First-principles data

GGA-PBEsol gives Zn2SnCdTe4 (space group #82) ((001) plane strained biaxially by -0.75%) a calculated Eg (direct) of 1.218 eV.

HSE predicts that HgCu2GeS2Te2 (space group #5) has a calculated Eg (direct) of 0.654 eV.

SCAN+rVV10 gives AlTlZn2Cl4 (space group #8) (at the lattice parameters of Hg2TlAlCl4) a calculated Eg (direct) of 1.095 eV.

optB88-vdW gives C8H18N2Se4 (space group #12) (at the lattice parameters of C8H18N2S4) a calculated Eg (direct) of 1.658 eV.

GW (G0W0@r2SCAN) predicts that LiSr4TaNb2O12 (space group I4/mmm) has a calculated Eg (direct) of 4.486 eV.

TPSS gives Ge2SnSiO8 (space group #47) a calculated Eg (direct) of 1.837 eV.

DD-r2SCANH gives CoCdCsH6 (space group #149) (at 9 gigapascals) a calculated Eg (direct) of 4.868 eV.

GAM gives Zn4SbP3Cl4 (space group Cm) a calculated Eg (direct) of 0.867 eV.

HSE predicts that Ge6SnTe8 (space group #148) (+0.75% shear deformation between [11-20] and [0001]) has a calculated Eg (direct) of 0.500 eV.

HSE gives TiMgN2 (space group #156) a calculated Eg (direct) of 2.988 eV.

LAK predicts that HfIn2Br2I4 (space group #12) ((100) plane strained biaxially by +1.5%) has a calculated Eg (direct) of 2.544 eV.

PBEsol0 gives sulfur (S) (space group #15) (at 2 gigapascals) a calculated Eg (direct) of 3.873 eV.

HSE gives Mg4SSeTe2 (space group #115) a calculated Eg (direct) of 2.718 eV.

DFT-LDA gives SnCr4S8 (space group #216) (tetrahedral spin order) (remark: doubtful: the gap is so narrow that the bands may be crossed or inverted) a calculated Eg (direct) of 0.295 eV.

evGW0@r2SCAN gives HfSi5N8 (space group #82) ((001) plane strained biaxially by +3%) a calculated Eg (direct) of 4.843 eV.

HSE predicts that Au2Ba2STeF2 (space group #99) has a calculated Eg (direct) of 1.443 eV.

HSE gives SrGe2Br6 (space group C2/m) a calculated Eg (direct) of 3.470 eV, a hole effective mass (harmonic mean over directions) of 1.129 m0 and a median photon energy hν for optical transitions of 6.293 eV.

HSE gives lead(II,IV) oxide (Pb3O4) (space group #55) a calculated Eg (direct) of 2.644 eV and a hole effective mass (harmonic mean over directions) of 0.662 m0.

DSH gives Cl (space group Cmce) (+2.25% uniaxial strain along [100]) a calculated Eg (direct) of 6.530 eV.

HSE12 gives ZnHg2SnTe4 (space group #115) a calculated Eg (direct) of 1.074 eV.

PBEsol+D3 predicts that BaCaPb (space group Pnma) (at 3 GPa) has a calculated Eg (direct) of 0.224 eV.

sX-LDA gives In2AlSe3 (space group #1) (uniaxial strain ∥ [010]: +2.4%) a calculated Eg (direct) of 1.251 eV.

HSE predicts that ZnCdMg2O4 (space group #156) ((0001) plane strained biaxially by -1.2%) has a calculated Eg (direct) of 2.214 eV and a hole effective mass (harmonic mean over directions) of 1.231 m0.

GLLB-SC predicts that Ag6AsPO8 (space group R3) has a calculated Eg (direct) of 1.428 eV.

AK13 gives Hf2FePtSb2 (space group I-42d) (+1.2% biaxial strain in the (001) plane) a calculated Eg (direct) of 1.304 eV.

HSE predicts that MgPb4Se2Te3 (space group #107) has a calculated Eg (direct) of 0.895 eV.

HSE predicts that HgCdTl4Si2S8 (space group #111) has a calculated Eg (direct) of 1.789 eV, a hole effective mass (harmonic mean over directions) of 0.776 m0 and a median photon energy hν for optical transitions of 5.651 eV.

B1WC gives WLi6O6 (space group #148) (at the lattice parameters of Li6UO6) a calculated Eg (direct) of 4.937 eV.

SCAN0 predicts that Ti3Pt4Bi4 (space group I-42m) has a calculated Eg (direct) of 2.288 eV.

r²SCAN predicts that Ga5InN6 (space group P2/m) (on the lattice of Sc5InN6) (remark: doubtful: a control may not isolate what it is meant to, or may not be quite as described) has a calculated Eg (direct) of 0.706 eV.

GGA-PBEsol gives TiHfCd2O6 (space group #146) (uniaxial strain ∥ [0001]: +3%) a calculated Eg (direct) of 2.977 eV.

mBJ gives CuKRbP (space group #11) a calculated Eg (direct) of 1.801 eV.